{"formula": "(001) FeMn2KO6 surface", "sg": "Cmcm, No. 63", "xc": "r²SCAN+U", "ionization energy [eV]": 3.5}